Simulation summary

| Formula | Symmetry | Theory | Result |
|---|---|---|---|
| Ho7Co4InGe12 | P4/m | r²SCAN | principal EFG component V_zz at the Co site 3.42 ×10²¹ V/m²; Co quadrupolar asymmetry parameter η_Q 0.39; magnitude of the Co quadrupole coupling constant 34.8 MHz; highest-frequency Co NQR line 7.34 MHz; principal EFG component V_zz at the In site -10.6 ×10²¹ V/m²; In quadrupolar asymmetry parameter η_Q 0.00 |
| LiFeAs2O7 | C2 | r²SCAN+U | principal EFG component V_zz at the Li site 0.191 ×10²¹ V/m²; Li quadrupolar asymmetry parameter η_Q 0.69; magnitude of the Li quadrupole coupling constant 0.184 MHz; highest-frequency Li NQR line 0.099 MHz; principal EFG component V_zz at the Fe site 1.81 ×10²¹ V/m²; Fe quadrupolar asymmetry parameter η_Q 0.36 |
| BiSnSbO6 | P-31c | r²SCAN | principal EFG component V_zz at the Sb site 4.81 ×10²¹ V/m²; Sb quadrupolar asymmetry parameter η_Q 0.00; magnitude of the Sb quadrupole coupling constant 63.2 MHz; highest-frequency Sb NQR line 19.0 MHz; principal EFG component V_zz at the O site -9.34 ×10²¹ V/m²; O quadrupolar asymmetry parameter η_Q 0.45 |
| LaPdPt | Imma | r²SCAN | principal EFG component V_zz at the La site 0.70 ×10²¹ V/m²; La quadrupolar asymmetry parameter η_Q 0.95; magnitude of the La quadrupole coupling constant 3.51 MHz; highest-frequency La NQR line 0.678 MHz; principal EFG component V_zz at the Pd site -11.6 ×10²¹ V/m²; Pd quadrupolar asymmetry parameter η_Q 0.18 |